Simulation summary

Within transition-state theory on ωB97M-V//r2SCAN+rVV10 with a CCSD(T) cluster correction, the reaction Si3H8(g) + H* → SiH3* + Si2H6(g) (exchange with a surface group; the molecule's Si atom gives one of its own H atoms to the leaving group, and takes the surface's) at a surface Ge atom next to Si on Si(001)-(2×1):H (surface cell area 2.36 nm²) (remark: not checked against measurements) is found to have a log10 of the surface reaction rate constant in s⁻¹, starting from the adsorbed state, at 800 °C of 3.8 and a log10 of the surface reaction rate constant in s⁻¹, starting from the adsorbed state, at 1000 °C of 5.2. The reaction PH2C(CH3)3(g) → PHC(CH3)3* + H* (dissociative adsorption) at the two atoms of one dimer (bare Si and bare Si) on Si(001)-(2×1):H surface, apart from the reacting sites (surface cell area 2.36 nm²) was studied in transition-state theory on RPBE//r2SCAN+rVV10 (remark: r2SCAN+rVV10 missed its lab check on barriers), where its log10 of the surface reaction rate constant in s⁻¹, starting from the adsorbed state, at 400 °C equals 10.0, its log10 of the surface reaction rate constant in s⁻¹, starting from the adsorbed state, at 600 °C equals 10.7, its log10 of the surface reaction rate constant in s⁻¹, starting from the adsorbed state, at 800 °C equals 11.2 and its log10 of the surface reaction rate constant in s⁻¹, starting from the adsorbed state, at 1000 °C equals 11.5.